{"formula": "Cs2Pt3Te2Se2", "sg": "Fmm2", "xc": "DFT-PBE", "ρ_calc [g/cm^3]": 6.86, "decomposition energy (negative if stable) [meV atom⁻¹]": 3, "cohesive energy (E_coh) [eV per atom]": 3.80}
{"formula": "LiMgCdIn", "sg": "I-4m2", "xc": "DFT-r2SCAN", "ρ_calc [g/cm^3]": 5.21, "decomposition energy (negative if stable) [meV atom⁻¹]": 31, "cohesive energy (E_coh) [eV per atom]": 1.90, "density of states at the Fermi level [per eV per atom]": 0.29}